DFT results

r²SCAN predicts that a (110)-oriented surface of monoclinic Sc8As4Se3 (space group C2/m) (top layer 3 Sc (out of 4 Sc), then As2Se2) has a workfunction of 3.0 eV.
r²SCAN predicts that a (011)-oriented surface of orthorhombic Zr3NiPt2ZnAl2 (space group Amm2) (top layer a half layer of Zn, then ZrNiAl) has a workfunction of 4.2 eV.